Calculated properties

Compound, Symmetry, Case, Functional, Calculated band gap [eV]
BaZn3Al4, P4/mmm, on the lattice of CaZn3Al4, HSE, 0.00
CuTeY2, R3m, with the lattice vectors of Y2PdTe, r²SCAN, 0.00